Simulation summary

## c-indium oxide
PBE results
calculated smallest direct gap: 0.981 eV
measured: band gap = 2.89 eV

## trigonal InAlAs2 in P3m1, #156, uniaxial [0001] strain of +1.2%
PET-OMAD-S (machine-learned potential) results
energy relative to the unstrained structure: 1.140 meV per atom
σ (uniaxial, tension positive): 1.223 GPa

## t-hafnium oxide, pressurized to 2 GPa
PBE0@PBE results
calculated band gap: 7.22 eV
measured: HfO2 (phase not stated) at ambient pressure: band gap = 5.55 eV

## trigonal NbW2C2N in P3m1, #156
PET-OMat-S (machine-learned potential) results
formation energy: -0.44 eV atom⁻¹

## rhombohedral CuCdC2O6 in R-3, #148
PBE results
volume: 10.8 A^3/atom

## cubic CsPbBr3 in Pm-3m
PBEsol results
effective mass of electrons: 0.19 m_e

## hexagonal AgCdN in P-6m2, #187
LDA results
formation energy: 0.38 eV atom⁻¹

## hexagonal MnGa2SiO6 in P-6m2, #187
PBEsol results
magnetic moment: 0.43 μB/atom

## tetragonal PbSi4C5 in I-4m2, #119
r²SCAN0 results
calculated band gap: 2.59 eV

## indium monosulfide, two-dimensional structure
HSE06@PBE results
calculated band gap: 2.76 eV

## TiHfCN in P4/mmm
PBEsol results
density of electronic states g(E) within roughly 0.2 eV on either side of the Fermi level: 0.282 states/eV per atom
avg. Fermi velocity vF: 6.898 10⁵ m/s

## orthorhombic Hf2TiNbN4 in Pmmm, #47, (100) biaxial strain, ε = +2%
PBEsol results
largest N–ligand distance in the first coordination shell: 2.265 angstrom
strain along the (100) plane normal: -1.395 %

## Ba4VOs2O12 in R-3m
PBE+U results
cell length a: 5.723 angstrom
c-axis lattice parameter: 28.02 angstrom

## hexagonal SnMoS4 in P-6m2, #187, ε_biax = +2.4% in the (0001) plane, all other strains zero
r²SCAN+rVV10 results
calculated band gap: 0.00 eV

## trigonal InGa3Se3S in P3m1, #156, pressurized to 1 GPa
PBE+D3 results
direction-averaged hole mass mh (harmonic mean): 0.220 m_e

## SnGe2S3 in Cm
HSE06@PBE results
calculated band gap: 0.42 eV